Mg3MnY2 (P4/mmm) by rMS-RPBEl (remark: doubtful: it relaxed to a cell whose proportions differ from the given one's by over 8%) => formation energy 0.01 eV/atom
Cu3Nb2O8 (P-1) by HSE06 hybrid DFT (remark: not the ground state) => formation energy -1.81 eV/atom
Ag4CuPt (C2/m) by PET-MAD-S 1.6 (machine-learned potential) => formation energy 0.03 eV/atom
AgI4In (I-4) by r²SCAN+rVV10 (remark: doubtful: it includes the strain energy of another functional's geometry) => formation energy -0.74 eV/atom
Y2HfN3 (I4/mmm) by MACE-MPA-0 (machine-learned potential) => formation energy -1.76 eV/atom
Al2CuTi (P4/mmm) by RPA@r²SCAN => formation energy -0.38 eV/atom
AgMg2Pd (P4/mmm) by DFT-LDA => formation energy -0.51 eV/atom
BiF2O6S2Sb (Pm) by r2SCAN meta-GGA => formation energy -1.51 eV/atom
F6GaInKNa (F-43m) by r2SCAN meta-GGA => formation energy -2.80 eV/atom
HgSiF6 (R-3) by RPA@r²SCAN (remark: doubtful: it includes the strain energy of another functional's geometry) => formation energy -2.65 eV/atom
AgTi3 (Pm-3n) by HSE06 hybrid DFT => formation energy 0.08 eV/atom
AuBaGe2In (I-4m2) by HSE06 hybrid DFT (remark: doubtful: it includes the strain energy of another functional's geometry) => formation energy -0.42 eV/atom
AuCa3Ir2 (P4/mmm) by vdW-DF (remark: doubtful: it includes the strain energy of another functional's geometry) => formation energy -0.50 eV/atom
Mo5W3 (P4/mmm) by HSE06 hybrid DFT => formation energy 0.00 eV/atom
CTiV (I41md) by DFT-LDA (remark: doubtful: it includes the strain energy of another functional's geometry) => formation energy -0.57 eV/atom
AsLaS2 (Cm) by PET-MAD-S 1.6+D3(BJ) (machine-learned potential) => formation energy -1.51 eV/atom